We ran r2SCAN meta-GGA on interstitial Ga in organosilicate glass (SiCOH) with a CH3/Si ratio of 2/3 (energetically preferred site of each cell, arithmetic mean over cells) (remark: not checked against measurements; the glass is a bond-switching model) and found that its trap level Et − Ev (0/+1) is 4.34 eV. We ran r2SCAN meta-GGA on an O atom (bonded to 2 In and 1 Ga; 3.61 Å from the defect) at an O vacancy holding one H (charge -1; as H on metal; the missing O was bonded to 3 In; nearest metals In at 2.1 Å, In at 2.2 Å, In at 2.4 Å, Ga at 2.9 Å and In at 3.5 Å) in amorphous In-Ga-Zn oxide (In:Ga:Zn = 10:1:1) (remark: not checked against measurements; a learned potential made the glass; it may ionize in a larger cell; metals trap two of the electrons, and in HSE06 such forms are almost never as stable as charge +1; includes a lasting rearrangement of the glass; without the cell's charged background, about 0.2 eV higher per unit of positive charge; with the core hole its sign may differ) and found that its initial-state ΔBE(O 1s) vs. the O mean in the defect-free film is 0.01 eV and its defect-induced initial-state shift in the O 1s binding energy of the same atom is -0.16 eV. We ran r2SCAN meta-GGA on Si migration by the interstitial mechanism in ZrN in Fm-3m and found that its net Bader charge of the Si atom in the transition state is 0.32 e, its m_Si at the TS is 0.0 μB, its transition-state relaxation volume is 24.3 Å^3 and its shortest Si-N interatomic distance at the saddle point is 1.71 angstrom. When F⁺ elimination from C2F5COF⁺ in vacuum to yield CF2CF2CFO (parent molecule: pentafluoropropionyl fluoride) is calculated with ωB97M-V//ωB97X-D3(BJ) (remark: not checked against measurements), the energy of dissociation at 0 K is 10.74 eV.